Calculations on Mn2Pt2SbSe (space group P-4m2, no. 115) (elements: metals) with r2SCAN meta-GGA yield a lowest energy change on exchanging the positions of two dissimilar atoms of 1.34 eV.
With r²SCAN+rVV10, we obtain for BeN3PZn (space group Cc, no. 9) a crystal density of 4.54 g/cm^3, a formation energy ΔE_cp relative to the most competing phases of 12 meV atom⁻¹ and an E_coh of 4.82 eV per atom.
With r²SCAN+rVV10, we obtain for MoO7Te2 (space group P21/c, no. 14) a calculated VBM–CBM gap of 3.09 eV.
Calculations on Li2NaO12Si4Ta (space group C2, no. 5) with r2SCAN meta-GGA yield a formation enthalpy of -2.88 eV per atom.
Calculations on Cd3Cl2S2 (space group I213, no. 199) with r²SCAN+rVV10 yield a net magnetic moment μ of 0.00 μB per atom.
With r2SCAN meta-GGA, we obtain for Al9Co2Nb8 (space group P-6m2, no. 187) a calculated VBM–CBM gap of 0.00 eV.
Calculations on CdHf6Pt (space group F4132, no. 210) with r2SCAN meta-GGA yield a modulus of rigidity of 58 GPa and a Young's modulus E of 150 GPa.
With r2SCAN meta-GGA, we obtain for Ni3Ga3Al (space group I41/acd) a modulus of rigidity of 78 GPa and a Young's modulus E of 201 GPa.
Calculations on the (01-12) face of Hf3Mg4N8Sc (space group R-3m, no. 166) (slab: large) with r2SCAN meta-GGA yield a fluorine adsorption energy calculated with the r²SCAN functional of -0.11 eV.
Calculations on HgO3Ti (space group P21/c, no. 14) with r2SCAN meta-GGA yield an atomic volume of 13.9 Å3/atom.
Calculations on La2Mo2O7 (space group Pnnm) with r²SCAN+U yield a bulk modulus K of 136 GPa.
Calculations on Al22O40Zn7 (space group P1, no. 1) with HSE06 hybrid DFT yield a calculated VBM–CBM gap of 5.84 eV.
With r2SCAN meta-GGA, we obtain for Ca3CuNi4O15Sr3 (space group R3, no. 146) (remark: the magnetic order is undecided) a net magnetic moment μ of 0.00 μB per atom.
With r2SCAN meta-GGA, we obtain for GeMgNd2O6 (space group P21/c, no. 14) (remark: 4f moments left out) a net magnetic moment μ of 0.00 μB per atom.
Calculations on PdSeSr2 (space group R-3m, no. 166) with r2SCAN meta-GGA yield a formation enthalpy of -1.36 eV per atom.
Calculations on CaSc2Se4 (space group R-3m, no. 166) with r²SCAN+rVV10 yield a crystal density of 4.30 g/cm^3, a formation energy ΔE_cp relative to the most competing phases of 64 meV atom⁻¹ and an E_coh of 5.08 eV per atom.
Calculations on the (110) face of Al2ScTa (space group P4/mmm, no. 123) with r2SCAN meta-GGA yield a work function Φ of 3.77 eV.
Calculations on GaAsSe (space group R-3m) with HSE06 hybrid DFT yield a calculated VBM–CBM gap of 1.28 eV.
With r²SCAN+rVV10, we obtain for GeS2 (space group P3221, no. 154) a bulk modulus K of 5 GPa. Measurements on GeS2 (amorphous) find a bulk modulus of 13.5 GPa.
With r2SCAN meta-GGA, we obtain for the (111) face of Ba6O8Zr (space group Fm-3m, no. 225) a surface energy per unit area of 0.67 J m-2.
Calculations on CsLu4O8Rb3 (space group R-3m, no. 166) with r2SCAN meta-GGA yield a bulk modulus K of 94 GPa.
With r²SCAN+rVV10, we obtain for the (01-15) surface of W6OBr3Cl7 (space group R32) (remark: perhaps lowered by a distortion) a surface energy per unit area of 0.92 J m-2.
Calculations on Cu5Sn2 (space group R-3m, no. 166) with r2SCAN meta-GGA yield a crystal density of 8.52 g/cm^3, an E_coh of 3.61 eV per atom and a total density of states (TDOS) at E_F of 0.342 per eV per atom.
With r2SCAN meta-GGA, we obtain for MgAs2O6 (space group P42/mnm) (face: (0 0 1)) a contribution of {001} to the surface area of the equilibrium crystal shape (ECS) of 0.0 %.